Simulation summary

formula & space group & system & method & remark & result \\
\hline
Mo3Al & Pm-3n & Cd impurity, rich limits from the elemental reference phases or the onset of spontaneous vacancy formation, neglecting secondary compound phases & RPBE on r2SCAN geometries & the same calculation in r2SCAN missed its lab check; this route is in doubt & Q (V_Mo mechanism, equilibrium, Mo-rich, from the most stable site) 6.44 eV; equilibrium E_a for Mo-vacancy-assisted diffusion from the ground-state site, Al-rich 4.97 eV \\
Mo3Si & Pm-3n & dissolved Hf, rich limits set by the pure elements or spontaneous vacancies, ignoring other compounds & PBEsol on r2SCAN geometries & the same calculation in r2SCAN missed its lab check & Q (V_Mo mechanism, equilibrium, Mo-rich, from the most stable site) 5.40 eV; equilibrium E_a for Mo-vacancy-assisted diffusion from the ground-state site, Si-rich 4.91 eV \\
MoC & P-6m2 & Ca impurity, rich limits from the elemental reference phases or the onset of spontaneous vacancy formation, neglecting secondary compound phases & DFT (r2SCAN) & this method missed its lab check; this route is in doubt & Q (V_Mo mechanism, equilibrium, Mo-rich, from the most stable site) 8.24 eV; equilibrium E_a for Mo-vacancy-assisted diffusion from the ground-state site, C-rich 7.81 eV \\
MoP & P-6m2 & Re impurity, rich limits from the elemental reference phases or the onset of spontaneous vacancy formation, neglecting secondary compound phases & DFT (r2SCAN) & this method missed its lab check & Q (V_Mo mechanism, equilibrium, Mo-rich, from the most stable site) 6.27 eV; equilibrium E_a for Mo-vacancy-assisted diffusion from the ground-state site, P-rich 4.86 eV \\